First-principles data

We ran r2SCAN ΔSCF on r2SCAN+rVV10 geometries on a surface O atom (bonded to Si, and to Si of the adsorbate; 0.4 Å below the adsorbate-free surface's top heavy atom) beside the adsorbed product of the step O-H* + SiMe3Cl → O-SiMe2Cl* + CH4 on amorphous SiO2 with 4.1 OH groups/nm² (areal coverage of 0.69 per square nanometer) (remark: its lab check passed, but had no case like this; one small patch, and a learned potential made the glass; the surface is metastable, as it has a lower form; the product may have lower forms) and found that its O 1s core-level binding energy (CLBE, from the surface's pre-adsorption vacuum level, aligned to one measured peak) is 538.09 eV, its O 1s BE shift from the substrate signal is -0.12 eV, its initial-state contribution to the substrate-referenced oxygen 1s binding-energy shift is -0.14 eV and its final-state contribution to the O 1s core-level shift relative to the substrate peak is 0.02 eV.
We ran HSE06 ΔSCF on r2SCAN+rVV10 geometries on an O atom (in Cl4MoO; bonded to Mo) of reacted MoOCl4 (split into Cl3MoO (on O) and Cl (on Hf)) on amorphous HfO2 with 6.7 OH groups/nm² (areal coverage of 0.84 per square nanometer) (remark: its lab check passed, but had no case like this; one small patch, and a learned potential made the glass; other products may be lower; less sure, as electrons probably drifted into a level that the hole pulls down) and found that its O 1s core-level binding energy (CLBE, from the surface's pre-adsorption vacuum level, aligned to one measured peak) is 536.32 eV and its O 1s BE shift from the substrate signal is 1.97 eV.
When an O atom (in C6H17HfN2O; bonded to H and Hf; accepting an H bond from O) of the adsorbed product of the step O-Hf(NEtMe)3* + H2O → O-Hf(NEtMe)2(OH)* + HNEtMe (earlier: Hf(NEtMe)4 binds at O-H and loses NEtMe as HNEtMe) on (0001)-oriented α-Al2O3 with its surface hydroxylated to 15.3 bridging OH per nm² (areal coverage of 0.73 per square nanometer) is calculated with HSE06 ΔSCF on r2SCAN+rVV10 geometries (remark: its lab check passed, but had no case like this; the product may have lower forms), the O 1s core-level binding energy (CLBE, from the surface's pre-adsorption vacuum level, aligned to one measured peak) is 535.07 eV and the O 1s BE shift from the substrate signal is 0.92 eV.
When a surface O atom (bonded to H and Ga, and to Zn of the adsorbate; donating an H bond to O; 0.2 Å above the adsorbate-free surface's top heavy atom) beside intact adsorbed ZnMe2 on amorphous InGaZnO4 with 6.9 OH per nm² (coverage 0.86 per nm²) is calculated with r2SCAN ΔSCF on r2SCAN+rVV10 geometries (remark: its lab check passed, but had no case like this; one small patch, and a learned potential made the glass; the surface is metastable, as it has a lower form), the O 1s core-level binding energy (CLBE, from the surface's pre-adsorption vacuum level, aligned to one measured peak) is 536.58 eV, the O 1s BE shift from the substrate signal is 2.03 eV, the initial-state contribution to the substrate-referenced oxygen 1s binding-energy shift is 0.71 eV and the final-state contribution to the O 1s core-level shift relative to the substrate peak is 1.32 eV.